With DD-PBE0 on HSE06 geometries, we obtain for Ir on Ga's site in InGaZnO4 [P2/m] (Ga and Zn ordered in rows, charge +1, spin 1/2, about Cs symmetry, nucleus: Zn with 4 O at 1.95 to 2.05 Å, 3.45 Å from the atom with the most spin, mean of 2 alike) (remark: the isotropic part lacks core polarization) an isotropic hyperfine coupling constant of ⁶⁷Zn of 7.05 MHz and a Zn-67 anisotropic HFCC A_dip (A∥ = A_iso + 2A_dip) of 0.95 MHz.
Calculations on CH2CH adsorbed on the Al(CH3)-precovered (6.4 nm⁻²), Al/Ni-terminated NiAl(110) surface (0.94 nm² cell) with rev-vdW-DF2 (remark: this method missed its lab check on clean surfaces; the layer rearranges into a higher form than its reference, and a lower one may exist) yield a ΔE_f [CH4(g)/H2(g) reference] of 3.00 eV and a ΔΔE_ads vs. clean surface (positive = weaker binding) of 0.62 eV.
With RPBE on rescaled rev-vdW-DF2 geometries, we obtain for P in place of one Al atom 4.1 Å below the Al/Co-terminated CoAl(110) surface (remark: the same calculation in rev-vdW-DF2 missed its lab check on pure metals) a formation energy of substitutional P at the Al site relative to PH3(g) − 3/2 H2(g) and Al(s) of 0.69 eV.
Calculations on a self-supporting (112)-cut sheet of tetragonal anatase (I41/amd) TiO2 made up of 6 layers of cations (with 2 H2O taken up on each face per 29 Å² cell) with r²SCAN+rVV10 (remark: not checked against measurements) yield an average bond length of 2-fold coordinated surface O of 1.88 Å, an average Bader charge on surface O atoms bonded to 2 cations of -1.15 e, an average bond length of 3-fold coordinated surface O of 1.95 Å, an average Bader charge on surface O atoms bonded to 3 cations of -1.16 e, an average metal–H2O bond length of surface μ_1-H2O of 2.20 Å and a ⟨q_Bader⟩ of μ_1-H2O at the surface of 0.01 e.
With r²SCAN+rVV10, we obtain for an unsupported 8-cation-layer ZrO2 (112) slab cleaved from the tetragonal P42/nmc phase (indexed on a 3.6 × 3.6 × 5.2 Å cell, bare) (remark: not checked against measurements; it may have no barrier to the lower form; only metastable) a surface stress f_xx (x along the 5.08 Å cell edge, tensile > 0) of -2.04 N/m, a surface stress σ_s perpendicular to the 5.08 Å cell vector (negative if compressive) of 4.41 N/m and a magnitude of the surface stress f_xy (x along the 5.08 Å cell edge) of 0.06 N/m.
With transition-state theory on r²SCAN+rVV10, we obtain for the reaction InMe3 → InMe2* + Me* (InMe3 = trimethylindium) on amorphous HfO2 with 6.7 OH per nm² (1.19 nm² cell, gas at 10 Pa) (remark: this method missed its lab check on sticking probabilities; one patch of a glass that a learned potential made; the product can fall back, so it assumes a further step that takes 1 s; the saddle may be that of another motion; with estimated vibrations) a log10 of the site-normalised net rate (s⁻¹) at 150 °C, parallel reactions not considered of -2.4, a log10 of the site-normalised net rate (s⁻¹) at 250 °C, parallel reactions not considered of -4.6, a log10 of the site-normalised net rate (s⁻¹) at 350 °C, parallel reactions not considered of -6.2 and a log10 of the site-normalised net rate (s⁻¹) at 450 °C, parallel reactions not considered of -7.4.
Calculations on gaseous Ru(CO)(NH3) (name: ammine(carbonyl)ruthenium) with binary-encounter-Bethe (BEB) theory on Hartree-Fock orbitals with an ωB97M-V threshold (remark: not checked against measurements; Hartree-Fock's electronic state may differ from DFT's) yield a total electron impact ionisation cross-section at 8 eV of 0.251 Å², a total electron impact ionisation cross-section at 10 eV of 1.13 Å², a total electron impact ionisation cross-section at 12 eV of 2.19 Å², a total electron impact ionisation cross-section at 15 eV of 3.59 Å², a total electron impact ionisation cross-section at 20 eV of 5.93 Å² and a total electron impact ionisation cross-section at 30 eV of 9.39 Å².
With ωB97M-V with measured sublimation enthalpies, we obtain for the reaction MoH2Cp2(g) + 5 HCHO(g) → Mo(s) + 5 C2H2(g) + 5 CO(g) + 6 H2(g) (remark: this method missed its lab check) a reaction enthalpy ΔH at T = 298 K of 9.27 eV.
Calculations on missing O atom near the interface of amorphous ZrO2 with amorphous Al2O3 (3.0 Å into the amorphous Al2O3 from interface 1, at a site bonded to 3 Al) with HISS (remark: one site in one model; a metastable level in HSE06; the same calculation in HSE06 missed its lab check) yield an E(+1/0) − E_V, with E_V of amorphous ZrO2 of 4.69 eV.
Calculations on the reaction O-H* + HfCl4 → O-HfCl3* + HCl on a-MoO3 surface (4.1 OH nm⁻²) representing the native oxide of molybdenum (1.46 nm² cell, gas at 10 Pa) with transition-state theory on optB88-vdW//r²SCAN+rVV10 (remark: not checked against measurements; one patch of a glass that a learned potential made) yield an E_a for desorption of the gaseous product (Arrhenius, 250 °C) of 0.51 eV and a log10 of the first-order rate constant for desorption of the gaseous product in s⁻¹ at 250 °C of 10.6.
With LAK, we obtain for 3R-tantalum carbosulfide [R-3m] (r2SCAN structure) (remark: without dispersion, so weakly bound layers or chains may lie too far apart) a G/A (ballistic) across (0001) of 0.0865 ×10¹⁵ S/m², a G/A (ballistic) across (10-10) of 0.484 ×10¹⁵ S/m², a G/A (ballistic) across (11-20) of 0.486 ×10¹⁵ S/m² and a G/A (ballistic) across (10-11) of 0.482 ×10¹⁵ S/m².
Calculations on the Li-Ag-Sn compound Li2AgSn [Fm-3m] (r2SCAN structure) with r²SCAN + spin-orbit coupling (remark: the lattice has imaginary phonons at 295 K in one or more functionals) yield a G/A (ballistic) across (001) of 0.676 ×10¹⁵ S/m², a G/A (ballistic) across (110) of 0.710 ×10¹⁵ S/m² and a G/A (ballistic) across (111) of 0.722 ×10¹⁵ S/m².